First-principles data

* TiMoSi4 [F222], (110) surface, 8.2 Å film: PBE density of states within about 0.2 eV of the Fermi level 0.511 states/eV per atom
* Pd2LaGe2 (100) surface [I4/mmm], 8.7 Å film: r2SCAN+rVV10 density of states within about 0.2 eV of the Fermi level 0.581 states/eV per atom
* Al2CuRh (110) surface [P4/mmm], 4.2 Å film: PBEsol density of states within about 0.2 eV of the Fermi level 0.586 states/eV per atom
* PbTaSe2 (11-20) surface [P-6m2], 5.2 Å film: PBEsol (remark: doubtful) density of states within about 0.2 eV of the Fermi level 0.648 states/eV per atom
* NiPtGeSi (100) surface [Pmn21], 8.7 Å film: PBEsol density of states within about 0.2 eV of the Fermi level 0.459 states/eV per atom
* NbTi2N3 [Immm]: rVV10 density of states within about 0.2 eV of the Fermi level 0.433 states/eV per atom
* Sn2Li5 (0001) surface [R-3m], 19.8 Å film: PBEsol density of states within about 0.2 eV of the Fermi level 0.353 states/eV per atom
* Fe, (0001) film, about 10 Å thick, with Cu for the outermost Fe: r²SCAN (remark: doubtful) density of states within about 0.2 eV of the Fermi level 0.878 states/eV per atom
* rock-salt ZrN [Fm-3m], (001) surface, 11.5 Å film: vdW-DF density of states within about 0.2 eV of the Fermi level 0.337 states/eV per atom
* lonsdaleite-type Sn (0001) surface, 11.3 Å film, hydrogen-capped: PBE (remark: doubtful) density of states within about 0.2 eV of the Fermi level 0.021 states/eV per atom
* HfSi [P63/mmc]: PBEsol density of states within about 0.2 eV of the Fermi level 0.337 states/eV per atom
* TaSiC2, (11-20) film, about 10 Å thick (on the ordered crystal's own axes): revPBE density of states within about 0.2 eV of the Fermi level 0.238 states/eV per atom